Calculated properties

A neutral O vacancy (site 3 of 4) in SnSiO4 (space group P21) (24-atom cell, from the pure elements) was studied in PBEsol, where its formation energy E_f equals 3.36 eV.
Within MACE-MPA-0 (machine-learned potential), a neutral V_{O} center (5-fold site) in BaTiO3 (barium metatitanate) (space group Cmm2) (under +2.4% of biaxial strain in the (110) plane, 40-atom cell, from the pure elements) is found to have a formation energy E_f of 4.74 eV.
A neutral V_{Si} center in FeB-type hafnium monosilicide (32-atom cell, Si-rich) was studied in RPBE (remark: doubtful: it includes the strain energy of another functional's geometry), where its formation energy E_f equals 2.39 eV.
Within MACE-MPA-0 (machine-learned potential), a neutral In vacancy in Sc3InN4 (space group Cmmm) (32-atom cell, from the pure elements) is found to have a formation energy E_f of 2.77 eV.